Y-Au-Ga compound Y3Au4Ga4 (space group No. 71) by r2SCAN → theoretical density 9.91 g cm⁻³, formation energy with respect to competing phases 31 meV per atom, cohesive energy of the solid 4.17 eV/atom, density of states at the Fermi energy 0.39 per eV per atom
SrCu2O2 (space group I41/amd) by r2SCAN+U → theoretical density 5.64 g cm⁻³, formation energy with respect to competing phases -11 meV per atom [experiment: density = 5.54 g/cm³ (single crystal, X-ray density, X-ray diffraction)]
β-Ti6Sn5 by r2SCAN → theoretical density 6.90 g cm⁻³, formation energy with respect to competing phases -13 meV per atom, cohesive energy of the solid 4.43 eV/atom, density of states at the Fermi energy 0.65 per eV per atom
FeSi-type RuSi (space group P213) by r2SCAN → theoretical density 8.24 g cm⁻³, formation energy with respect to competing phases -77 meV per atom, cohesive energy of the solid 6.14 eV/atom [experiment: density = 8.3 g/cm³ (cubic, T^4)]